Compound	Symmetry	Case	Method	Remark	Result
trigonal FeCoNi	P3m1, No. 156	point defect Co_{Fe}[0], 27-atom simulation cell	r2SCAN meta-GGA	-	density of states within about 0.4 eV of the Fermi energy 0.965 states/eV per atom; spin polarisation near the Fermi level -72.91 %; total spin moment per cell 47.57 μ_B; maximum local spin moment 2.918 μ_B
monoclinic Nb2W3S5Se5	Cm, No. 8	sheet, thickness of 2 layers	r2SCAN meta-GGA	doubtful	E_vac − EF 5.50 eV